Simulation summary

With DSH, we obtain for oxygen substituting for fluorine (site 4 of 6) in Bi2BaF12 [P-1, No. 2] (1 in 24) a theoretical max. energy gap near E_F of 6.501 eV, a theoretical energy separation between the highest filled and lowest empty states of 6.501 eV, a total spin magnetic moment of the cell of 1 μ_B and a largest local spin magnetic moment μ_spin of 1.021 μ_B.